DFT results

We ran r2SCAN on ZnMnSb (P2_1/m) and found that its average QTAIM charge of Mn is 0.49 e, its average QTAIM charge of Zn is 0.12 e and its average QTAIM charge of Sb is -0.61 e.
When Ce4OS6 (P6_3mc) is calculated with HSE06, the computed single-spin-channel band gap is 3.31 eV.
When In3AuMg6 (P2_1/m) is calculated with r2SCAN, the ρλ along the worst axis is 15.5 ×10⁻¹⁶ Ω m².
When Zn3Pt4Ti2 (C2/m) is calculated with r2SCAN, the absorptive part of the interband relative permittivity at 0.5 eV is 43, the absorptive part of the interband relative permittivity at 0.75 eV is 37, the absorptive part of the interband relative permittivity at 1 eV is 33, the absorptive part of the interband relative permittivity at 1.25 eV is 30, the absorptive part of the interband relative permittivity at 1.5 eV is 29 and the absorptive part of the interband relative permittivity at 2 eV is 24.